Computed values

Q: What does LDA on r²SCAN+rVV10 geometries give for Ge in place of Al at the 180° domain wall on (11-20) in wurtzite AlN (the armchair inversion boundary, charge +1, one defect per 107 Å² of wall, wall moving held flat) (remark: not checked against measurements; uncorrected for its images' field, which can attract the wall)?
A: The ΔE‡ of the domain-wall step through the defect, easier direction is 2.154 eV, the ΔE‡ of the domain-wall step through the defect, harder direction is 2.154 eV, the overall DW propagation barrier across the defect site (easier direction) is 2.234 eV and the overall migration barrier of the domain wall past the defect in the harder direction is 2.234 eV.

Task: estimate the PBEsol on r²SCAN+rVV10 geometries result for Ti_Ga substitutional defect at the 180° DW on (10-10) in wz-GaN (zigzag inversion domain wall IDB*, defect charge +1, one defect in every 99 Å² of wall plane, wall held planar throughout its motion) (remark: not checked against measurements; uncorrected for its images' field, which can attract the wall).
Answer: ΔE‡ of the domain-wall step through the defect, easier direction 2.914 eV, ΔE‡ of the domain-wall step through the defect, harder direction 2.952 eV, overall DW propagation barrier across the defect site (easier direction) 3.445 eV and overall migration barrier of the domain wall past the defect in the harder direction 3.454 eV

Q: What does HSE06 on r²SCAN+rVV10 geometries give for N dopant on the O site at the 180° (010) domain wall in orthorhombic Pca2_1 HfO2 (with the tetragonal pattern reversed and the polar layers in register, which is locally Pbca, at +1% biaxial strain across the polar axis, charge -1, defect at (0.25, 0.25, 0.25) of the non-polar parent's cell, 4-fold O site, one defect per 53 Å² of wall, wall moving with oxygen crossing the cation plane) (remark: not checked against measurements; uncorrected for its images' field, which can attract the wall)?
A: The ΔE‡ of the domain-wall step through the defect, easier direction is 0.990 eV, the ΔE‡ of the domain-wall step through the defect, harder direction is 1.016 eV, the overall DW propagation barrier across the defect site (easier direction) is 1.063 eV and the overall migration barrier of the domain wall past the defect in the harder direction is 1.091 eV.

Q: What does r²SCAN on r²SCAN+rVV10 geometries give for polar orthorhombic Pca2₁ Hf0.5Zr0.5O2 with an O vacancy at the 180° domain wall on (010) (Pbca-like wall with tetragonal mode reversed and polar layers in registry, layered cation order along c, q = +2, defect at (0.25, 0.75, 0.25) in the nonpolar parent cell, 3-fold coordinated O site, one defect per 53 Å² of wall, wall motion with O passing through the cation plane) (remark: not checked against measurements; uncorrected for its images' field, which can attract the wall)?
A: The ΔE‡ of the domain-wall step through the defect, easier direction is 0.946 eV, the ΔE‡ of the domain-wall step through the defect, harder direction is 1.066 eV, the overall DW propagation barrier across the defect site (easier direction) is 1.113 eV and the overall migration barrier of the domain wall past the defect in the harder direction is 1.113 eV.

Task: estimate the r²SCAN+rVV10 result for C_N substitutional defect at the 180° DW on (21-30) in wz-AlN (IDB* domain wall, kink-to-kink distance 2½ cells, step carried by the kinks already present, charge state q = -1, planar defect density of 1 per 123 Å² of wall) (remark: not checked against measurements; uncorrected for its images' field, which can attract the wall).
Answer: ΔE‡ of the domain-wall step through the defect, easier direction 1.088 eV, ΔE‡ of the domain-wall step through the defect, harder direction 1.089 eV, overall DW propagation barrier across the defect site (easier direction) 1.534 eV and overall migration barrier of the domain wall past the defect in the harder direction 1.549 eV

Task: estimate the r²SCAN+rVV10 result for polar orthorhombic Pca2₁ ZrO2 with an O vacancy at the 180° domain wall on (010) (tetragonal order parameter of opposite sign on the two sides, polar layers in registry, local Pbca stacking, charge q = 0, defect at (0.25, 0.75, 0.25) referred to the nonpolar parent cell, O site (CN 3), 54 Å² of wall per defect, wall moves by O shifting across the cation plane) (remark: not checked against measurements).
Answer: ΔE‡ of the domain-wall step through the defect, easier direction 0.561 eV, ΔE‡ of the domain-wall step through the defect, harder direction 0.623 eV, overall DW propagation barrier across the defect site (easier direction) 0.703 eV, overall migration barrier of the domain wall past the defect in the harder direction 0.719 eV and DW migration barrier, defect-free, same wall area 0.656 eV

Q: What does PBEsol on r²SCAN+rVV10 geometries give for Sn_Nb at the 180° (11-20) DW in R3c-LiNbO3 (Y wall, defect charge -1, fractional position (0, 0, 0) in the non-polar parent's rhombohedral cell, areal density one defect per 82 Å²) (remark: not checked against measurements; uncorrected for its images' field, which can attract the wall)?
A: The ΔE‡ of the domain-wall step through the defect, easier direction is 0.108 eV, the ΔE‡ of the domain-wall step through the defect, harder direction is 0.110 eV, the overall DW propagation barrier across the defect site (easier direction) is 0.287 eV and the overall migration barrier of the domain wall past the defect in the harder direction is 0.288 eV.

Task: estimate the r²SCAN+rVV10 result for Hf in place of Al at the 180° domain wall on (10-10) in wurtzite AlN (the zigzag inversion boundary IDB*, charge +1, one defect per 185 Å² of wall, wall moving held flat) (remark: not checked against measurements; uncorrected for its images' field, which can attract the wall).
Answer: ΔE‡ of the domain-wall step through the defect, easier direction 5.552 eV, ΔE‡ of the domain-wall step through the defect, harder direction 5.561 eV, overall DW propagation barrier across the defect site (easier direction) 6.052 eV and overall migration barrier of the domain wall past the defect in the harder direction 6.053 eV

Q: What does HSE06 on r²SCAN+rVV10 geometries give for co-substituted Sc_Al–O_N pair at the 180° (10-10) DW in wurtzite-phase AlN (inversion domain boundary of zigzag IDB* type, charge state +1, defect occupying (0.333, 0.667, 0) and (0.333, 0.667, 0.5) in paraelectric-cell coordinates, wall area per defect 93 Å², wall advancing as a flat plane) (remark: not checked against measurements; uncorrected for its images' field, which can attract the wall)?
A: The ΔE‡ of the domain-wall step through the defect, easier direction is 2.988 eV, the ΔE‡ of the domain-wall step through the defect, harder direction is 3.508 eV, the overall DW propagation barrier across the defect site (easier direction) is 3.343 eV and the overall migration barrier of the domain wall past the defect in the harder direction is 3.524 eV.

Q: What does HSE06 on r²SCAN+rVV10 geometries give for a vacancy of O at the 180° domain wall on (010) in polar orthorhombic (Pca21) HfO2 (with the tetragonal pattern reversed and the polar layers in register, which is locally Pbca, charge +2, defect at (0.25, 0.75, 0.25) of the non-polar parent's cell, 3-fold O site, one defect per 53 Å² of wall, wall moving with oxygen crossing the cation plane) (remark: not checked against measurements; uncorrected for its images' field, which can attract the wall)?
A: The ΔE‡ of the domain-wall step through the defect, easier direction is 1.111 eV, the ΔE‡ of the domain-wall step through the defect, harder direction is 1.187 eV, the overall DW propagation barrier across the defect site (easier direction) is 1.252 eV and the overall migration barrier of the domain wall past the defect in the harder direction is 1.255 eV.

Q: What does LDA on r²SCAN+rVV10 geometries give for H dopant on the O site at the 180° (010) domain wall in orthorhombic Pca2_1 Hf0.5Zr0.5O2 (Pbca-like wall with tetragonal mode reversed and polar layers in registry, layered cation order along c, q = +1, defect at (0.25, 0.75, 0.25) in the nonpolar parent cell, 3-fold coordinated O site, one defect per 53 Å² of wall, wall motion with O passing through the cation plane) (remark: not checked against measurements; uncorrected for its images' field, which can attract the wall)?
A: The ΔE‡ of the domain-wall step through the defect, easier direction is 0.729 eV, the ΔE‡ of the domain-wall step through the defect, harder direction is 0.816 eV, the overall DW propagation barrier across the defect site (easier direction) is 0.892 eV and the overall migration barrier of the domain wall past the defect in the harder direction is 0.897 eV.

Task: estimate the r²SCAN+rVV10 result for Zr dopant on the Hf site at the 180° (010) domain wall in orthorhombic Pca2_1 HfO2 (with the tetragonal pattern reversed and the polar layers in register, which is locally Pbca, at +1% biaxial strain across the polar axis, charge 0, defect at (0, 0, 0) of the non-polar parent's cell, one defect per 53 Å² of wall, wall moving with oxygen crossing the cation plane) (remark: not checked against measurements).
Answer: ΔE‡ of the domain-wall step through the defect, easier direction 0.860 eV, ΔE‡ of the domain-wall step through the defect, harder direction 0.865 eV, overall DW propagation barrier across the defect site (easier direction) 0.866 eV, overall migration barrier of the domain wall past the defect in the harder direction 0.868 eV and DW migration barrier, defect-free, same wall area 0.860 eV

Q: What does PBEsol on r²SCAN+rVV10 geometries give for a vacancy of N at the 180° domain wall on (21-30) in wurtzite AlN (an IDB* with a kink every 2½ cells, whose step moves those kinks, at +4% biaxial strain across the polar axis, charge +1, one defect per 83 Å² of wall) (remark: not checked against measurements; uncorrected for its images' field, which can attract the wall)?
A: The ΔE‡ of the domain-wall step through the defect, easier direction is 0.315 eV, the ΔE‡ of the domain-wall step through the defect, harder direction is 0.317 eV, the overall DW propagation barrier across the defect site (easier direction) is 0.723 eV and the overall migration barrier of the domain wall past the defect in the harder direction is 0.739 eV.

Task: estimate the r²SCAN on r²SCAN+rVV10 geometries result for Al dopant on the Hf site at the 180° (010) domain wall in orthorhombic Pca2_1 Hf0.5Zr0.5O2 (with the tetragonal pattern reversed and the polar layers in register, which is locally Pbca, cations ordered in planes that alternate along c, at +1% biaxial strain across the polar axis, charge -1, defect at (0, 0, 0) of the non-polar parent's cell, one defect per 53 Å² of wall, wall moving with oxygen crossing the cation plane) (remark: not checked against measurements; uncorrected for its images' field, which can attract the wall).
Answer: ΔE‡ of the domain-wall step through the defect, easier direction 0.665 eV, ΔE‡ of the domain-wall step through the defect, harder direction 0.976 eV, overall DW propagation barrier across the defect site (easier direction) 1.173 eV and overall migration barrier of the domain wall past the defect in the harder direction 1.174 eV

Task: estimate the r²SCAN on r²SCAN+rVV10 geometries result for Yb in place of Al at the 180° domain wall on (10-10) in wurtzite AlN (the zigzag inversion boundary IDB*, charge 0, one defect per 93 Å² of wall, wall moving held flat) (remark: not checked against measurements).
Answer: ΔE‡ of the domain-wall step through the defect, easier direction 3.239 eV, ΔE‡ of the domain-wall step through the defect, harder direction 3.350 eV, overall DW propagation barrier across the defect site (easier direction) 3.319 eV, overall migration barrier of the domain wall past the defect in the harder direction 3.350 eV and DW migration barrier, defect-free, same wall area 3.110 eV

Task: estimate the HSE06 on r²SCAN+rVV10 geometries result for H in place of N at the 180° domain wall on (11-20) in wurtzite AlN (the armchair inversion boundary, charge +2, one defect per 107 Å² of wall, wall moving held flat) (remark: not checked against measurements; uncorrected for its images' field, which can attract the wall).
Answer: ΔE‡ of the domain-wall step through the defect, easier direction 1.722 eV, ΔE‡ of the domain-wall step through the defect, harder direction 1.722 eV, overall DW propagation barrier across the defect site (easier direction) 2.395 eV and overall migration barrier of the domain wall past the defect in the harder direction 2.395 eV

Q: What does LDA on r²SCAN+rVV10 geometries give for Sc in place of Hf at the 180° domain wall on (010) in polar orthorhombic (Pca21) Hf0.5Zr0.5O2 (with the tetragonal pattern kept and the polar layers in register, cations ordered in planes that alternate along c, charge -1, defect at (0, 0, 0) of the non-polar parent's cell, one defect per 53 Å² of wall, wall moving with oxygen staying in its cation tetrahedron) (remark: not checked against measurements; uncorrected for its images' field, which can attract the wall)?
A: The ΔE‡ of the domain-wall step through the defect, easier direction is 0.033 eV, the ΔE‡ of the domain-wall step through the defect, harder direction is 0.168 eV, the overall DW propagation barrier across the defect site (easier direction) is 0.292 eV and the overall migration barrier of the domain wall past the defect in the harder direction is 0.293 eV.

Q: What does LDA on r²SCAN+rVV10 geometries give for H dopant on the O site at the 180° (010) domain wall in orthorhombic Pca2_1 HfO2 (no sign change of the tetragonal X2⁻ mode, polar layers in register, net charge +1, defect at fractional position (0.25, 0.75, 0.25) of the nonpolar parent, O site with CN = 3, wall area 53 Å² per defect, wall migration by the shift-inside path (O stays in its cation tetrahedron)) (remark: not checked against measurements; uncorrected for its images' field, which can attract the wall)?
A: The ΔE‡ of the domain-wall step through the defect, easier direction is 0.079 eV, the ΔE‡ of the domain-wall step through the defect, harder direction is 0.079 eV, the overall DW propagation barrier across the defect site (easier direction) is 0.255 eV and the overall migration barrier of the domain wall past the defect in the harder direction is 0.255 eV.

Task: estimate the HSE06 on r²SCAN+rVV10 geometries result for Al_Zn substitutional defect at the 180° DW on (10-10) in wz-ZnO (zigzag inversion domain wall IDB*, defect charge +1, one defect in every 201 Å² of wall plane, wall held planar throughout its motion) (remark: not checked against measurements; uncorrected for its images' field, which can attract the wall).
Answer: ΔE‡ of the domain-wall step through the defect, easier direction 2.648 eV, ΔE‡ of the domain-wall step through the defect, harder direction 2.795 eV, overall DW propagation barrier across the defect site (easier direction) 2.989 eV and overall migration barrier of the domain wall past the defect in the harder direction 2.991 eV

Q: What does r²SCAN+rVV10 give for Ti in place of Zn at the 180° domain wall on (21-30) in wurtzite ZnO (an IDB* with a kink every 2½ cells, whose step moves those kinks, charge +2, one defect per 89 Å² of wall) (remark: not checked against measurements; uncorrected for its images' field, which can attract the wall)?
A: The ΔE‡ of the domain-wall step through the defect, easier direction is 0.170 eV, the ΔE‡ of the domain-wall step through the defect, harder direction is 0.176 eV, the overall DW propagation barrier across the defect site (easier direction) is 0.634 eV and the overall migration barrier of the domain wall past the defect in the harder direction is 0.634 eV.

Q: What does r²SCAN on r²SCAN+rVV10 geometries give for Sc_Al substitutional defect at the 180° DW on (10-10) in wz-AlN (zigzag IDB*, εxx = εyy = +2% with z along the polar axis, charge q = 0, 1 defect per 93 Å² of domain wall, wall displaced as a flat plane) (remark: not checked against measurements)?
A: The ΔE‡ of the domain-wall step through the defect, easier direction is 2.455 eV, the ΔE‡ of the domain-wall step through the defect, harder direction is 2.612 eV, the overall DW propagation barrier across the defect site (easier direction) is 2.668 eV, the overall migration barrier of the domain wall past the defect in the harder direction is 2.679 eV and the DW migration barrier, defect-free, same wall area is 2.541 eV.

Q: What does LDA on r²SCAN+rVV10 geometries give for Nb_Ga substitutional defect at the 180° DW on (10-10) in wz-GaN (zigzag inversion domain wall IDB*, defect charge +2, one defect in every 99 Å² of wall plane, wall held planar throughout its motion) (remark: not checked against measurements; uncorrected for its images' field, which can attract the wall)?
A: The ΔE‡ of the domain-wall step through the defect, easier direction is 2.690 eV, the ΔE‡ of the domain-wall step through the defect, harder direction is 2.862 eV, the overall DW propagation barrier across the defect site (easier direction) is 3.662 eV and the overall migration barrier of the domain wall past the defect in the harder direction is 3.707 eV.

Q: What does PBEsol on r²SCAN+rVV10 geometries give for Y in place of Zr paired with a vacancy of O at the 180° domain wall on (010) in polar orthorhombic (Pca21) ZrO2 (with the tetragonal pattern reversed and the polar layers in register, which is locally Pbca, charge +1, defect at (0, 0, 0) and (0.25, -0.25, 0.25) of the non-polar parent's cell, 3-fold O site, one defect per 54 Å² of wall, wall moving with oxygen crossing the cation plane) (remark: not checked against measurements; the defect's form is only metastable; uncorrected for its images' field, which can attract the wall)?
A: The ΔE‡ of the domain-wall step through the defect, easier direction is 0.803 eV, the ΔE‡ of the domain-wall step through the defect, harder direction is 0.884 eV, the overall DW propagation barrier across the defect site (easier direction) is 0.858 eV and the overall migration barrier of the domain wall past the defect in the harder direction is 0.884 eV.

Task: estimate the r²SCAN on r²SCAN+rVV10 geometries result for B_Al substitutional defect at the 180° DW on (21-30) in wz-AlN (IDB* domain wall, kink-to-kink distance 2½ cells, step carried by the kinks already present, charge state q = 0, planar defect density of 1 per 82 Å² of wall) (remark: not checked against measurements).
Answer: ΔE‡ of the domain-wall step through the defect, easier direction 0.707 eV, ΔE‡ of the domain-wall step through the defect, harder direction 0.711 eV, overall DW propagation barrier across the defect site (easier direction) 1.251 eV, overall migration barrier of the domain wall past the defect in the harder direction 1.251 eV and DW migration barrier, defect-free, same wall area 1.027 eV